First-principles data

| crystal | space group | functional | remark | formation energy referenced to the P4/nmm phases of CaMgGe and CaMgSi [meV per atom] |
|---|---|---|---|---|
| Ca2Mg2SiGe | Imma | MS0 | doubtful: it includes the strain energy of another functional's geometry | 0.671 |